Computed values

DFT-PBEsol predicts that Nb2SnCCl2 [P-3m1, #164] has a volumetric mass density of 5.61 g/cm3 and an electronic density of states at the Fermi level N(EF) of 0.28 per eV per atom.

DFT-HSE06 gives HeCa2Si [Fm-3m, #225] an average volume per atom of 23.9 A^3/atom.

DFT-r2SCAN gives Na3Al2As3 [Cmcm] a net magnetization of 0.00 μ_B/atom.

r²SCAN+rVV10 predicts that NaSb [P4/mmm, #123] has a net magnetization of 0.00 μ_B/atom.